Crystal, System, Method, Remark, Mixing enthalpy ΔH_mix with respect to In2SeS and Ga2SeS in the same 2D structure [meV atom⁻¹]
Ga4In2S3Se3, atomically thin sheet, DFT-HSE06, doubtful: it includes the strain energy of another functional's geometry, 13.40